Calculated properties

Calculations on CuAgHfP2 (space group Cm) with DFT (LDA) (remark: doubtful: it includes the strain energy of another functional's geometry) yield an excess enthalpy over a mechanical mixture of P-3m1 Cu2HfP2 and P-3m1 Ag2HfP2 of 43.50 meV atom⁻¹.